Simulation summary

| Compound | Space group | Case | Functional | Remark | Result |
|---|---|---|---|---|---|
| Ga2Al4As5P | P3m1 | - | HSE12 | - | onset of strong absorption (10 per μm) 3.492 eV; reflectance at 589 nm 26.46 %; refractive index at 589 nm 3.118; extinction coefficient at 589 nm 0.002; refractive index at 193 nm 2.159; extinction coefficient at 193 nm 3.094 |
| CuAsN2 | I-42d | - | PET-OMAD-S (machine-learned potential) | - | volume 11 Å³ per atom |
| BaLiSeF | P4/nmm | - | GGA-PBEsol | - | computed smallest direct gap 3.133 eV |
| MgCrMn2B4 | Pmmm | - | HSE06 | - | volume 9 Å³ per atom |
| Cu2InBTe4 | I-4 | - | r²SCAN | - | volume 26 Å³ per atom |
| Sn2CSi5 | Cmm2 | - | B3PW91 | doubtful: the step to a band edge, which was taken from another method's bands, may not hold here | computed band gap 0.0 eV |
| C4HN5 | P21/c | +1.5% uniaxial strain along [100] | rVV10 | - | mean electron mass 2.66 electron masses |
| SrCuSe2 | Cmcm | - | MACE-MPA-0 (machine-learned potential) | - | bulk modulus 38 GPa |